## CsMo3Se3 in P63/m, conduction electrons
HSE06+SOC results
absolute Seebeck coefficient S(T = 900 K) at doping level N = 1e+18 cm⁻³: -4 μV/K
absolute Seebeck coefficient S(T = 900 K) at doping level N = 1e+19 cm⁻³: -4 μV/K
absolute Seebeck coefficient S(T = 900 K) at doping level N = 1e+20 cm⁻³: -1 μV/K
absolute Seebeck coefficient S(T = 900 K) at doping level N = 1e+21 cm⁻³: -35 μV/K